Computed values

The reaction Si-F + HCl → Si-Cl + HF of one molecule with one Si-F bond in fluorosilicate glass (SiOF) with 7 atomic percent fluorine (model composition Si₃₆F₈O₆₈) (at one 1.57 Å bond picked as typical, with the attacked Si bonded to 1 F and 3 O, and the leaving F to 1 Si, with the molecule beside it, before it reacts) was studied in r2SCAN+rVV10 (remark: the glass is a bond-switching model), where its r(Si_attacked–F_leaving) equals 1.58 Å, its internuclear distance r between the attacked silicon and the chlorine of the attacking molecule equals 5.04 Å, its r(Cl_mol···H_transferred) equals 1.28 Å and its F···H distance (leaving atom to transferred atom) equals 2.33 Å.